DFT results

Sc3GeN (Pm-3m), at 6 GPa / r2SCAN+SOC / density of states within about 0.2 eV of the Fermi energy 0.527 states/eV per atom
CuAlO2 (copper aluminum dioxide) (I-42d, No. 122) / DFT (r2SCAN) / density of states within about 0.2 eV of the Fermi energy 0.431 states/eV per atom